Computed values

According to HSE06, Mo migration by the interstitial mechanism in 4H-SiC [P63mc] (path: the lowest for long-range travel within one plane, charge +1) (remark: a rival form or path lies close; the supercell may bias an open shell's anisotropy; not checked against measurements) has a slope of the migration barrier with tensile biaxial strain in the (001) plane of -19 meV/%, a slope of the migration barrier with tensile strain under uniaxial stress along [100] (minimum over orientations) of -68 meV/% and a slope of the migration barrier with tensile strain under uniaxial stress along [100] (maximum over orientations) of 54 meV/%.

At the r2SCAN level, B migration by the interstitial mechanism in MgO [Fm-3m] (path: the lowest for long-range travel, charge -1) (remark: the supercell may bias an open shell's anisotropy; not checked against measurements) shows a slope of the migration barrier with tensile biaxial strain in the (001) plane (minimum over orientations) of -207 meV/%, a slope of the migration barrier with tensile biaxial strain in the (001) plane (maximum over orientations) of 52 meV/%, a slope of the migration barrier with tensile strain under uniaxial stress along [110] (minimum over orientations) of -171 meV/% and a slope of the migration barrier with tensile strain under uniaxial stress along [110] (maximum over orientations) of 32 meV/%.

At the HSE06 level, interstitial cobalt (Co_i) diffusion in ordered Hf0.5Zr0.5O2 [Pc, no. 7] (an ordered alloy, path: the lowest for long-range travel along one line, charge +3) (remark: a change of spin could lower the barrier; a rival form or path lies close; the supercell may bias an open shell's anisotropy; not checked against measurements) shows a slope of the migration barrier with tensile biaxial strain in the (001) plane of -23 meV/% and a slope of the migration barrier with tensile strain under uniaxial stress along [100] of 2 meV/%.

According to HSE06, interstitial chromium (Cr_i) diffusion in beta-Si3N4 (path: the lowest for long-range travel along one line, charge +2) (remark: the supercell may bias an open shell's anisotropy; not checked against measurements) has a slope of the migration barrier with tensile biaxial strain in the (001) plane of -34 meV/%, a slope of the migration barrier with tensile strain under uniaxial stress along [100] (minimum over orientations) of -43 meV/% and a slope of the migration barrier with tensile strain under uniaxial stress along [100] (maximum over orientations) of 33 meV/%.

According to HSE06, Ta migration by the interstitial mechanism in monoclinic HfO2 [P21/c] (path: the lowest for long-range travel along one line, charge +2) (remark: a rival form or path lies close; the supercell may bias an open shell's anisotropy; not checked against measurements) has a slope of the migration barrier with tensile biaxial strain in the (001) plane of -136 meV/% and a slope of the migration barrier with tensile strain under uniaxial stress along [100] of 13 meV/%.

According to PBEsol, interstitial vanadium diffusion in low quartz (SiO2) (path: the lowest for long-range travel along one line, charge +2) (remark: the supercell may bias an open shell's anisotropy; not checked against measurements) has a slope of the migration barrier with tensile biaxial strain in the (001) plane of 0 meV/%, a slope of the migration barrier with tensile strain under uniaxial stress along [100] (minimum over orientations) of -27 meV/% and a slope of the migration barrier with tensile strain under uniaxial stress along [100] (maximum over orientations) of 13 meV/%.

According to HSE06, interstitial tungsten (W_i) diffusion in AlN (path: the lowest for long-range travel within one plane, charge +2) (remark: the supercell may bias an open shell's anisotropy; not checked against measurements) has a slope of the migration barrier with tensile biaxial strain in the (001) plane of -95 meV/%, a slope of the migration barrier with tensile strain under uniaxial stress along [100] (minimum over orientations) of -96 meV/% and a slope of the migration barrier with tensile strain under uniaxial stress along [100] (maximum over orientations) of 60 meV/%.

According to HSE06, Cr migration by the interstitial mechanism in wurtzite GaN [P63mc] (path: the lowest for long-range travel within one plane, charge +3) (remark: the supercell may bias an open shell's anisotropy; not checked against measurements) has a slope of the migration barrier with tensile biaxial strain in the (001) plane of -51 meV/%, a slope of the migration barrier with tensile strain under uniaxial stress along [100] (minimum over orientations) of -39 meV/% and a slope of the migration barrier with tensile strain under uniaxial stress along [100] (maximum over orientations) of 22 meV/%.

According to HSE06, diffusion of indium-site iron via indium vacancies in cubic In2O3 (path: the lowest for long-range travel, charge -3) (remark: a rival form or path lies close; the supercell may bias an open shell's anisotropy; not checked against measurements) has a slope of the migration barrier with tensile biaxial strain in the (001) plane (minimum over orientations) of -67 meV/%, a slope of the migration barrier with tensile biaxial strain in the (001) plane (maximum over orientations) of 88 meV/%, a slope of the migration barrier with tensile strain under uniaxial stress along [110] (minimum over orientations) of -51 meV/% and a slope of the migration barrier with tensile strain under uniaxial stress along [110] (maximum over orientations) of 95 meV/%.

According to r2SCAN, interstitial iron (Fe_i) diffusion in InGaZnO4 [P2/m, no. 10] (with its cations ordered, path: the lowest for long-range travel along one line, charge +2) (remark: a rival form or path lies close; the supercell may bias an open shell's anisotropy; not checked against measurements) has a slope of the migration barrier with tensile biaxial strain in the (001) plane of -16 meV/% and a slope of the migration barrier with tensile strain under uniaxial stress along [100] of -34 meV/%.

According to PBEsol, interstitial copper (Cu_i) diffusion in sapphire (Al2O3) (path: the lowest for long-range travel, charge +2) (remark: the supercell may bias an open shell's anisotropy; not checked against measurements) has a slope of the migration barrier with tensile biaxial strain in the (001) plane of -38 meV/%, a slope of the migration barrier with tensile strain under uniaxial stress along [100] (minimum over orientations) of -45 meV/% and a slope of the migration barrier with tensile strain under uniaxial stress along [100] (maximum over orientations) of 3 meV/%.

According to PBEsol, Cr migration by the interstitial mechanism in monoclinic ZrO2 [P21/c] (path: the lowest for long-range travel along one line, charge +3) (remark: a rival form or path lies close; the supercell may bias an open shell's anisotropy; not checked against measurements) has a slope of the migration barrier with tensile biaxial strain in the (001) plane of -62 meV/% and a slope of the migration barrier with tensile strain under uniaxial stress along [100] of 48 meV/%.